DFT results

When calcium ferrite-type CaAl2O4 (Pnma) is calculated with hybrid DFT (HSE06), the enthalpy of formation is -3.12 eV atom⁻¹. In experiments on CaAl2O4 (P21/c), the formation enthalpy is -2323 kJ/mol (298 K).